First-principles data

- Nb2Pd (space group P4/nmm), Ag substituting for Pd, 1 in 8: HSE12s density of states within about 0.4 eV of the Fermi level 0.670 states/eV per atom
- A15 Mo3Ge (space group Pm-3n), Zn substituting for Mo, 1 in 24: DFT (PBEsol) density of states within about 0.4 eV of the Fermi level 0.521 states/eV per atom
- modified-fluorite ruthenium dioxide, Au-on-Ru substitution, 1 of 16 replaced: HSE06 hybrid DFT density of states within about 0.4 eV of the Fermi level 0.249 states/eV per atom
- BaCu2InS4 (barium copper indium sulfide) (space group I-42m, tetragonal), Ga-on-In substitution, 1 of 4 replaced: rev-vdW-DF2 density of states within about 0.4 eV of the Fermi level 0.365 states/eV per atom